First-principles data

[GGA-PBEsol] hydroxylated (0001) surface of α-Al2O3 at a bridging OH coverage of 15.3 nm⁻², band of the O-H stretch of OH bonded to two Al (one mode per cell) at the reacting site after the step O-SiMe3* + Al2Me6 → O-Al2Me5* + SiMe4 (earlier: SiMe3(NMe2) binds at O-H and loses NMe2 as HNMe2), 1.4 nm² cell (remark: not checked against measurements; the product may have lower forms): out-of-plane IR intensity per cell = 9.1 km/mol
[GGA-PBEsol] α-cristobalite SiO2(101) with 4.9 single silanols per nm², band of the O-H stretch of hydrogen-bonded OH bonded to Si (the 2nd highest in wavenumber of 4 such; one mode per cell) at the reacting site before the step Si-O-H* + HfCl4 → Si-O-HfCl3* + HCl (earlier: SiCl4 binds at O-H and loses Cl as HCl, then H2O replaces the grafted group's Cl with OH, releasing HCl (three times)), 1.6 nm² cell (remark: such values missed their lab check in r2SCAN+rVV10): harmonic frequency = 3317 cm-1
[rev-vdW-DF2] SiCl3I(ads) on Ti5Si3(0001) with Si/Ti termination (remark: this method missed its lab check; the program warned about an electronic state): adsorption energy, with more negative values meaning stronger binding = -2.61 eV, formation energy relative to HCl(g), SiH4(g), HI(g) and H2(g) = -5.61 eV
[HSE06] monoclinic HfO2 in P21/c, S on O's site next to Ti on Hf's site, charge -1, spin 1/2, on the O site with 3 Hf at a mean 2.08 Å, about C1 symmetry, nucleus: Hf with 6 O at 2.04 to 2.29 Å and 1 S at 2.49 Å, 3.95 Å from the atom with the most spin: net spin within the atom's Voronoi cell = 0.008 electrons, d-projected spin magnetization within the atom's PAW sphere = 0.007 electrons
[PBEsol on HSE06 geometries] 4H-carborundum, vanadium-on-Si substitution adjacent to the C self-interstitial, 4H polytype, charge +2, spin 1/2, on the quasi-cubic site of Si, about Cs symmetry, nucleus: C with 1 C at 1.46 Å, 3 Si at 1.91 to 2.17 Å and 1 V at 2.13 Å, 2.13 Å from the atom with the most spin: carbon-13 contact hyperfine coupling = -6.39 MHz, dipolar part of the ¹³C hyperfine interaction, (A∥ − A_iso)/2 = 6.67 MHz, net spin within the atom's Voronoi cell = 0.067 electrons
[PBEsol ΔSCF on r2SCAN+rVV10 geometries] bare β-Si3N4(0001), Si atom (bonded to 2 H and 2 I) of intact adsorbed SiH2I2, coverage 0.67 per nm² (remark: not checked against measurements; the surface is metastable, as it has a lower form; at best metastable, as a reacted form is lower): chemical shift of the silicon 2p3/2 binding energy relative to Si with 2 H and 2 I neighbours in SiH2I2 vapour = -0.26 eV
[HSE06] H_i in a-InGaZnO4 (quench rate 3 K/ps), mean over 3 sites with 1 In around the site (remark: a learned potential made the glass; not checked against measurements; in r2SCAN it would probably ionise first at some sites): minimum single-hop migration barrier of H among metal sites, q = -1 = 0.43 eV
[r²SCAN] Ga-Zn-O in the amorphous phase (Ga:Zn at. ratio 1:5), O atom (bonded to 4 Zn; 2.85 Å from the defect) at an O vacancy holding one H (charge +1; as H on metal; the missing O was bonded to 5 Zn; nearest metals Zn at 2.1 Å, Zn at 2.1 Å, Zn at 2.4 Å, Zn at 2.4 Å and Zn at 2.8 Å) (remark: such values missed their lab check; a learned potential made the glass; the sign means little, as η is near 1): C_Q (e²qQ/h) of ¹⁷O = -2.81 MHz, EFG asymmetry parameter η = 0.96
[DD-PBE0 on HSE06 geometries] monoclinic zirconium(IV) oxide in #14, Cl–vacancy complex (ClO–VO), charge 0, spin 1/2, on the O site with 3 Zr at a mean 2.09 Å and the O site with 3 Zr at a mean 2.09 Å, about C1 symmetry, nucleus: Zr with 6 O at 2.03 to 2.32 Å and 1 Cl at 2.47 Å, 4.59 Å from the atom with the most spin (remark: not checked against measurements): quadrupole interaction constant eQV_zz/h for zirconium-91 = -30.9 MHz